DFT results

Within r²SCAN-L, Mo2SiGe3 in Amm2 is found to have a V/N of 15 Å3/atom. Ni5Cu5Ti2 in Pmma (m/n superlattice, m = 2, n = 2) was studied in r²SCAN+rVV10, where its near-Fermi-level density of states (DOS, window half-width ≈ 0.4 eV) equals 0.546 states/eV per atom. W3Mo3Ta2 in Pmmm (m/n superlattice, m = 1, n = 1) was studied in v2-sregTM, where its near-Fermi-level density of states (DOS, window half-width ≈ 0.4 eV) equals 0.448 states/eV per atom. Within DFT (LDA), GaAlTe2 in P4/nmm (m/n superlattice, m = 4, n = 4) (remark: doubtful: it includes the strain energy of another functional's geometry) is found to have a ΔEf of -0.3 eV/atom. CuBSeS in P-4 (m/n superlattice, m = 2, n = 2) was studied in DFT-PBEsol, where its ΔEf equals -0.3 eV/atom. NiPtCu6 in I4mm (1 + 1 superlattice) was studied in v2-sregTM, where its near-Fermi-level density of states (DOS, window half-width ≈ 0.4 eV) equals 0.410 states/eV per atom. Within DFT-r2SCAN, Sc2TeSe in R3m is found to have a near-Fermi-level density of states (DOS, window half-width ≈ 0.4 eV) of 0.451 states/eV per atom. Within DFT-r2SCAN, MoCr5AlGa in P-4m2 (2 + 2 superlattice) is found to have a ΔEf of 0.1 eV/atom. bismuth selenoiodide in P63mc was studied in PET-OMat-S+D3(BJ) (machine-learned potential), where its shear modulus (VRH average) equals 12.17 GPa, its VRH-averaged elastic modulus E equals 30.80 GPa, its elastic constant C11 equals 49.95 GPa, its elastic constant C12 equals 19.85 GPa, its elastic constant C13 equals 10.45 GPa and its elastic constant C33 equals 27.42 GPa. Within BLYP+U, scheelite-type barium tungstate (remark: doubtful) is found to have a directionally averaged hole effective mass (harmonic mean) of 3.326 mₑ. Within r²SCAN+SOC, Al3Pt2 in P-3m1 is found to have a near-Fermi-level density of states (DOS, window half-width ≈ 0.4 eV) of 0.175 states/eV per atom. Within DFT-PBEsol, Ir5Ta in Cmmm is found to have a computed bandgap of 0.0 eV.